DFT results

crystal, system, functional, remark, result
a free-standing (210) film of 3 cation layers cut from antipolar orthorhombic (Pbca) HfO2, "indexed on a 10.0 × 5.2 × 5.0 Å cell, bare", r2SCAN+rVV10, the same calculation in HSE06 missed its lab check; it may have no barrier to the lower form; only metastable; the k-mesh can miss a band edge, ionization energy from the bulk VBM at the surface with the higher vacuum level 6.16 eV; ionisation energy from the bulk band edge (face with the lower vacuum level) 6.13 eV
"t-ZrO₂ (100) slab in vacuum (P42/nmc, 8 cation layers)", "indexing cell 3.6 Å × 3.6 Å × 5.2 Å, O-to-NH substitution density of 1 per 37 Å² per side", one-shot HSE06 on r2SCAN+rVV10 orbitals and geometries, this method missed its lab check; it may have no barrier to the lower form; sensitive to the arrangement of H; only metastable; the k-mesh can miss a band edge, "IP (bulk VBM, average of both sides) 7.27 eV"
"t-Hf₀.₅Zr₀.₅O₂ (110) slab in vacuum (P42/nmc, 6 cation layers)", "Miller indices referred to a 3.6 × 3.6 × 5.2 Å cell, alternating Hf and Zr planes, under -3% biaxial strain, clean surfaces", r2SCAN+rVV10, not checked against measurements; it may have no barrier to the lower form; only metastable; the k-mesh can miss a band edge, ionisation energy I (mean of top and bottom faces) 7.85 eV; χ (mean of both faces) 3.74 eV; computed E_gap (counting any surface states) 4.11 eV
free-standing (-111) slab of monoclinic (P21/c) HfO₂ with 6 cation layers, "bare, doped with 1 Al for Hf and 1 interstitial H per 44 Å² cell, dopants in the second cation layer", r2SCAN+rVV10, not checked against measurements; the k-mesh can miss a band edge, IE (dopant-side face) 6.89 eV; energy from the valence band maximum to the vacuum level at the far face 6.73 eV; electron affinity of the surface near the dopants 2.80 eV; electron affinity Eea of the film face away from the dopants 2.64 eV; computed E_gap (counting any surface states) 4.09 eV
"a free-standing (110) film of 8 cation layers cut from cubic (fluorite, Fm-3m) CeO2", with 2 HF taken up on each face per 42 Å² cell, r2SCAN+rVV10, the same calculation in HSE06 missed its lab check; sensitive to the arrangement of H; the k-mesh can miss a band edge, ionization energy from the bulk VBM at the surface with the higher vacuum level 8.69 eV; ionisation energy from the bulk band edge (face with the lower vacuum level) 6.80 eV
unsupported (100) thin film of I41/amd anatase TiO₂ with a thickness of 12 metal-atom layers, before adsorption, r2SCAN+rVV10, the same calculation in HSE06 missed its lab check; the k-mesh can miss a band edge, ionization energy from the bulk VBM at the surface with the higher vacuum level 7.43 eV; ionisation energy from the bulk band edge (face with the lower vacuum level) 7.40 eV
a free-standing (110) film of 10 cation layers cut from rock salt (Fm-3m) MgO, "2×2 cell, with 1 × (O replaced by 2 Cl) on each face per 50 Å² cell", r2SCAN+rVV10, the same calculation in HSE06 missed its lab check; the k-mesh can miss a band edge, "IP (bulk VBM, average of both sides) 7.08 eV"
free-standing (110) film of 7 cation layers cut from zinc blende (F-43m) GaN, "indices based on a 4.5 × 4.5 × 4.5 Å unit cell, bare surfaces", HSE06 on r2SCAN+rVV10 geometries, this method missed its lab check; the k-mesh can miss a band edge, "IP (bulk VBM, average of both sides) 6.58 eV"